Calculated properties

Calculations on a Si atom (in SiH3; bonded to 3 H, and to O of the surface) of reacted SiH3Cl (split into SiH3 (on O) and Cl (on Hf)) on non-crystalline HfO2 carrying 6.7 OH per nm² of surface (coverage 0.84 per nm²) with r²SCAN ΔSCF on r²SCAN+rVV10 geometries (remark: not checked against measurements; one small patch, and a learned potential made the glass; other products may be lower) yield a Si 2p3/2 CLS (reference: Si bonded to 3 H and Cl in SiH3Cl gas) of -2.21 eV, an initial-state Si 2p3/2 CLS vs. Si bonded to 3 H and Cl in gas-phase SiH3Cl of -1.21 eV and a final-state part of the Si 2p3/2 binding-energy shift vs. Si bonded to 3 H and Cl in gas-phase SiH3Cl of -1.00 eV.